First-principles data

Calculations on interstitial oxygen near the interface between SiO2 and Si(001) (E_F at the VBM of Si, vs. O2 molecules, 0.4 Å into the Si from interface 1, bonded to 2 Si (charge +2) and 2 Si (charge -2)) with r2SCAN (remark: one site in one model; the defect moves or rebonds away from this site; not checked against measurements) yield a defect formation energy in charge state 0 of -3.88 eV.
With RPBE//rev-vdW-DF2, we obtain for Al(acac)(CH3) adsorbed on Rh(100) (acac: acetylacetonate) (remark: the same calculation in rev-vdW-DF2 missed its lab check) an E_f (vs. Al(s), CH4(g), H2O(g), H2(g)) of 4.54 eV.
With DD-PBE0, we obtain for a-In-Ga-Zn-O (In:Ga:Zn = 1:2:1) containing an O_i defect (at a site where it rests at charge 0 as a peroxide ion, with O bonded to Ga at 1.87 Å, Zn at 2.22 Å, and O bonded to Zn at 1.96 Å, In at 2.15 Å, Fermi level at the conduction band minimum, against ½O2) (remark: a learned potential made the glass; not checked against measurements, and a related check on crystals missed; a single hole may be bound too weakly; one site in one model; includes a lasting rearrangement of the glass) a formation energy in charge state -1 of -0.11 eV.
Calculations on Co/Si-terminated CoSi2(110) with adsorbed PH with RPBE//rev-vdW-DF2 (remark: the same calculation in rev-vdW-DF2 missed its lab check) yield a formation energy with PH3(g) and H2(g) as reference states of -0.51 eV.
With r2SCAN, we obtain for an O vacancy near the interface of Al2O3/SiO2 on Si(001) (2.6 Å into the amorphous SiO2 from interface 4, the lower (001) face of Si against SiO2, at a site bonded to 2 Si, Fermi level at the VBM of Si, against O2 molecules) (remark: one site in one model; the defect moves or rebonds away from this site; not checked against measurements) a defect formation energy in charge state +2 of 6.25 eV and a defect formation energy in charge state +1 of 6.42 eV.
Calculations on interstitial H close to the a-SiO2/(-201)-oriented β-Ga2O3 interface (0.1 Å into the β-Ga2O3 from interface 2, bonded to 1 O at charge +1, bonded to 1 Ga at charge -1, Fermi level at the VBM of β-Ga2O3, against H2 molecules) with HSE06 (remark: one site in one model; its depth differs with its charge; not checked against measurements) yield a defect formation energy in charge state -1 of 4.00 eV.
With HSE06, we obtain for a Si vacancy near the interface of SiO2 on Si0.75Ge0.25(110) strained to Si (0.8 Å into the Si0.75Ge0.25 from interface 2, at a site bonded to 1 O + 3 Si, Fermi level at the VBM of Si0.75Ge0.25, against Si) (remark: one site in one model; includes a wider rearrangement of the stack; its rebonding leaves an atom further out short of a bond; not checked against measurements) a defect formation energy in charge state +1 of 3.23 eV.
With r2SCAN+rVV10//rev-vdW-DF2, we obtain for CCHCHCC adsorbed on Al/Cu-terminated η2-CuAl(001) (axes b < c < a) (remark: the same calculation in rev-vdW-DF2 missed its lab check) a formation energy with CH4(g) and H2(g) as reference states of 8.13 eV.
Calculations on V_Ga near the SiO2/(1-100)-oriented GaN interface (4.3 Å into the GaN from interface 2, at a site bonded to 4 N, Fermi level at the VBM of GaN, against α-Ga) with r2SCAN (remark: one site in one model; not checked against measurements) yield a defect formation energy in charge state 0 of 7.36 eV, a defect formation energy in charge state -1 of 8.26 eV, a defect formation energy in charge state -2 of 9.64 eV and a defect formation energy in charge state -3 of 11.55 eV.
With optB88-vdW//rev-vdW-DF2, we obtain for atomic Si adsorbed on Si-terminated tetragonal WSi2(112) precovered with 14.5 O per nm² (supercell area of 1.24 nm²) (remark: the same calculation in rev-vdW-DF2 missed its lab check on clean surfaces; the surface itself rearranges; the layer rearranges into a lower form than its reference; may include a further rebuilding of the surface) a formation energy with SiH4(g) and H2(g) as reference states of -0.35 eV and an E_ads − E_ads(clean surface), positive if weaker of -0.36 eV.
Calculations on indium substituting for silicon near the interface of amorphous SiO2 on amorphous InGaZnO4 (2.1 Å into the amorphous SiO2 from interface 1, at a site bonded to 4 O, Fermi level at the VBM of amorphous InGaZnO4, against tetragonal In and Si) with HSE06 (remark: one site in one model; includes a wider rearrangement of the stack; a hybrid's energy for a metal is a doubtful reference; not checked against measurements) yield a defect formation energy in charge state -1 of 8.75 eV.
With optB88-vdW//rev-vdW-DF2, we obtain for Al/Ru-terminated RuAl(110) with adsorbed RuH (remark: the same calculation in rev-vdW-DF2 missed its lab check) a ΔE_f vs. Ru(s) and H2(g) of 1.21 eV.
Calculations on Ga at the As site near the In0.5Ga0.5As(110) interface with Al2O3 on top (3.1 Å into the In0.5Ga0.5As from interface 1, the upper (110) face of In0.5Ga0.5As against Al2O3, at a site bonded to 2 Ga + 2 In, Fermi level at the VBM of In0.5Ga0.5As, against α-Ga and grey As) with HSE06 (remark: one site in one model; a hybrid's energy for a metal is a doubtful reference; not checked against measurements) yield a defect formation energy in charge state +2 of 1.78 eV, a defect formation energy in charge state +1 of 1.85 eV, a defect formation energy in charge state 0 of 1.77 eV, a defect formation energy in charge state -1 of 2.67 eV and a defect formation energy in charge state -2 of 3.42 eV.
Calculations on Ir(CO) adsorbed on Si-terminated IrSi(011) (axes b < a < c) precovered with 15.3 Si per nm² (1.57 nm² cell) with optB88-vdW//rev-vdW-DF2 (remark: the same calculation in rev-vdW-DF2 missed its lab check on clean surfaces; the surface itself rearranges; the layer rearranges into a lower form than its reference; an adsorbed state may be short-lived; the layer is metastable) yield an E_f (vs. Ir(s), CH4(g), H2O(g), H2(g)) of 0.14 eV and an E_ads − E_ads(clean surface), positive if weaker of -1.21 eV.
Calculations on OH on O/Ir(211) at an O precoverage of 9.1 atoms/nm² (supercell area of 1.09 nm²) with rev-vdW-DF2 (remark: this method missed its lab check on clean surfaces; the layer rearranges into a higher form than its reference, and a lower one may exist; the layer has a lower arrangement that the search missed; the search may have missed a lower arrangement of the layer) yield a formation energy with H2O(g) and H2(g) as reference states of 0.16 eV and an E_ads − E_ads(clean surface), positive if weaker of 0.84 eV.
Calculations on interstitial fluorine near the interface between amorphous HfO2 and the underlying amorphous InGaZn4O7 (4.6 Å into the amorphous HfO2 from interface 1, bonded to 2 Hf at charge +1, bonded to 3 Hf at charge -1, Fermi level at the VBM of amorphous InGaZn4O7, against F2 molecules) with r2SCAN (remark: one site in one model; not checked against measurements) yield a defect formation energy in charge state -1 of -1.24 eV.
Calculations on SiH3 adsorbed on Si-terminated tetragonal MoSi2(112) precovered with 6.5 CH3 per nm² (supercell area of 1.24 nm²) with r2SCAN+rVV10//rev-vdW-DF2 (remark: the same calculation in rev-vdW-DF2 missed its lab check on clean surfaces; the surface itself rearranges; the layer has a lower arrangement that the search missed; may include a further rebuilding of the surface) yield a formation energy with SiH4(g) and H2(g) as reference states of -0.43 eV and an E_ads − E_ads(clean surface), positive if weaker of 0.42 eV.
Calculations on oxygen vacancy near the a-ZrO2/a-Al2O3 interface (3.2 Å into a-ZrO2 from interface 1, 3 Zr neighbors (E_F = E_VBM of a-ZrO2, μ set by O2 molecules)) with r2SCAN (remark: one site in one model; not checked against measurements) yield a defect formation energy in charge state +1 of 2.31 eV and a defect formation energy in charge state 0 of 5.96 eV.
With HISS, we obtain for an interstitial O defect in the near-interface region of an amorphous HfO2/monolayer WS2 stack (0.1 Å into the monolayer WS2 from interface 1, bonded to 1 S at charge 0, bonded to 1 H + 1 Hf at charge -2, Fermi level at the VBM of monolayer WS2, against O2 molecules) (remark: one site in one model; the defect moves or rebonds away from this site; not checked against measurements) a defect formation energy in charge state -2 of 1.77 eV.
With RPBE//rev-vdW-DF2, we obtain for H_ad on the Si-terminated NiSi2(111) slab already carrying 15.6 Ni adatoms per nm² (supercell area of 1.15 nm²) (remark: the same calculation in rev-vdW-DF2 missed its lab check on clean surfaces) a ΔE_f (vs. H2(g)) of 0.13 eV and an E_ads − E_ads(clean surface), positive if weaker of 0.35 eV.
With HSE06, we obtain for zinc substituting for hafnium near the interface of amorphous HfO2 on amorphous InGa3Zn2O8 (a-HfO2 side of interface 2, 1.3 Å in, bonded to 6 O, E_F = E_VBM of amorphous InGa3Zn2O8, against elemental hcp Zn and hcp Hf) (remark: one site in one model; not converged with the cell's size; a hybrid's energy for a metal is a doubtful reference; not checked against measurements) a defect formation energy in charge state +2 of 6.58 eV and a defect formation energy in charge state -2 of 12.33 eV.
With optB88-vdW//rev-vdW-DF2, we obtain for NH2NH adsorbed on Ru(0001) precovered with 2,4-dimethylpentadienyl at 1.3 per nm² (1.59 nm² cell, dmpd: 2,4-dimethylpentadienyl) (remark: the same calculation in rev-vdW-DF2 missed its lab check on clean surfaces) a formation energy with NH3(g) and H2(g) as reference states of 0.38 eV.
With rev-vdW-DF2, we obtain for Ni(Me-amd) adsorbed on Al-terminated NiAl(100) (Me-amd: N,N'-dimethylacetamidinate) (remark: this method missed its lab check) an E_f (vs. Ni(s), CH4(g), NH3(g), H2(g)) of 1.59 eV.
With RPBE//rev-vdW-DF2, we obtain for SiH3SiH2SiH2 adsorbed on Si-terminated NbSi2(10-12) precovered with 3.9 N(CH3)2 per nm² (1.53 nm² cell) (remark: the same calculation in rev-vdW-DF2 missed its lab check on clean surfaces; the layer rearranges into a higher form than its reference, and a lower one may exist; an adsorbate has partly split; an adsorbed state may be short-lived) a formation energy with SiH4(g) and H2(g) as reference states of 1.45 eV and an E_ads − E_ads(clean surface), positive if weaker of 1.88 eV.